Computed values

Compound	Space group	System	Theory	Remark	ΔE$_{sub}$ [eV]
chalcopyrite zinc silicon nitride	-	In$_\text{Zn}$, on 1 of 8 sublattice sites	PBEsol	-	2.83
tetragonal LaIr$_2$Ga$_2$	I4/mmm, no. 139	Ge$_\text{Ga}$, on 1 of 10 sublattice sites	HSE06	-	-0.37
BaRh3Ge2	P6/mmm	Sr substituting for Ba, 1 in 6	PBEsol	-	-0.17
orthorhombic TiTaW$_2$Co$_{12}$	Amm2, no. 38	Hf$_\text{W}$ (site 1 of 2), on 1 of 4 sublattice sites	r2SCAN	doubtful	-0.69
chalcopyrite copper gallium ditelluride	-	Pt$_\text{Cu}$, on 1 of 8 sublattice sites	HSE06	doubtful: it includes the strain energy of another functional's geometry	0.94
trigonal niobium hemicarbide	P$\bar{3}$m1, no. 164	Bi$_\text{Nb}$, on 1 of 18 sublattice sites	PBEsol	-	3.84
cubic Cr$_{23}$C$_6$	Fm$\bar{3}$m, no. 225	Pb$_\text{Cr}$ (4-fold site), on 1 of 23 sublattice sites	HSE06	-	1.26
monoclinic Ag$_2$HgSnS$_2$Se$_2$	C2, no. 5	Br$_\text{S}$, on 1 of 8 sublattice sites	MACE-MPA-0 (machine-learned potential)	-	-0.49
rhombohedral SrPuO$_4$	R$\bar{3}$m, no. 166	S$_\text{O}$ (4-fold site), on 1 of 16 sublattice sites	PBEsol	-	4.49
tetragonal CrAu$_{12}$In$_3$	P4/mmm, no. 123	Ag$_\text{In}$ (site 1 of 2), on 1 of 6 sublattice sites	SOGGA	doubtful: it includes the strain energy of another functional's geometry	0.25
hexagonal LaGa$_3$	P6$_3$/mmc, no. 194	Si$_\text{Ga}$, on 1 of 18 sublattice sites	PBEsol	-	0.10
rhombohedral GaBPAs	R3m, no. 160	Si$_\text{Ga}$, ε$_{biaxial}$ = -1.2%, strain plane (0001) in the ordered-cell basis, doping level 1/7	LDA	doubtful: it includes the strain energy of another functional's geometry	0.75
WTi3C4	I4/mmm	V substituting for W, 1 in 4	TM	doubtful: it includes the strain energy of another functional's geometry	-0.49
monoclinic tantalum triselenide	P2$_1$/m, no. 11	Cu$_\text{Ta}$ (site 2 of 2), on 1 of 8 sublattice sites	r2SCAN	doubtful: it includes the strain energy of another functional's geometry	3.64
Pb3Cd2S5	C2/m	Sb substituting for Pb (site 1 of 2), 1 in 9	HSE06	doubtful: it includes the strain energy of another functional's geometry	1.90
monoclinic W$_3$Si$_5$C$_8$	Cm, no. 8	Ga$_\text{Si}$ (site 5 of 5), on 1 of 10 sublattice sites	r2SCAN+SOC	doubtful: it includes the strain energy of another functional's geometry	1.26
A15 V3Au	Pm-3n	Lu substituting for Au, 1 in 8	r2SCAN+D3(BJ)	-	2.28
orthorhombic ordered Mg$_{0.25}$Cd$_{0.75}$Te	Amm2, no. 38	Bi$_\text{Te}$ (next to 2 Cd and 2 Mg), on 1 of 16 sublattice sites	MACE-MPA-0 (machine-learned potential)	-	1.56
tetragonal NbIr	P4/mmm, no. 123	Ta$_\text{Ir}$, on 1 of 16 sublattice sites	PET-OMAD-S (machine-learned potential)	-	1.73
tetragonal Zr$_2$Rh$_2$Ag	P4/mbm, no. 127	Ti$_\text{Zr}$, on 1 of 12 sublattice sites	r2SCAN	-	0.33
monoclinic Sn$_3$PtS$_6$Te$_2$	Cm, no. 8	Al$_\text{Sn}$ (next to 4 S and 2 Te), on 1 of 12 sublattice sites	r2SCAN	-	-1.03
WMoS2Te2	R3m	N substituting for S (next to 3 Mo), 1 in 8	HSE06	doubtful: it includes the strain energy of another functional's geometry	1.90
α-rubidium azide	-	Ra$_\text{Rb}$, on 1 of 8 sublattice sites	BEEF-vdW	-	0.98
monoclinic ordered Sr$_{0.5}$Ca$_{0.5}$I$_2$	P2/m, no. 10	Te$_\text{I}$ (next to 1 Ca and 2 Sr), on 1 of 16 sublattice sites	HSE06+D3(BJ)	-	2.84
orthorhombic HfWSi	Pnma, no. 62	Sn$_\text{Si}$, on 1 of 8 sublattice sites	HSE06	-	2.31
orthorhombic KHgC$_2$N$_2$I	Cmcm, no. 63	Sr$_\text{K}$, on 1 of 6 sublattice sites	HSE06	doubtful	-0.13
LaCu2Bi2S2O4	C2/m	Cl substituting for S, 1 in 8	LDA	doubtful: it includes the strain energy of another functional's geometry	-1.00
Rb2ZrBr6	I4/m	Cs substituting for Rb, 1 in 8	r2SCAN	-	-0.23
A15 triniobium germanide	-	Gd$_\text{Nb}$, on 1 of 24 sublattice sites	HSE06	doubtful: the cell isn't fully relaxed	1.62
rhombohedral K$_2$ScTlCl$_6$	R3, no. 146	Sr$_\text{K}$ (site 1 of 2), on 1 of 8 sublattice sites	PBEsol	-	-0.19
tetragonal Sc$_4$Co$_3$Zn	P4/mmm, no. 123	Cd$_\text{Zn}$, on 1 of 4 sublattice sites	r2SCAN	-	0.22
tetragonal La$_4$Bi$_3$Te	I4/mmm, no. 139	Ge$_\text{Bi}$ (site 1 of 2), on 1 of 12 sublattice sites	MS0	doubtful: it includes the strain energy of another functional's geometry	0.50